| Compound | Symmetry | Method | Result |
|---|---|---|---|
| Nb2PdS4 | C2/m | LDA | density of states within about 0.2 eV of the Fermi energy 0.532 states/eV per atom |
| Hf₂PtNi₃Al₂ | #156 | PBEsol | E_form -0.8 eV atom⁻¹ |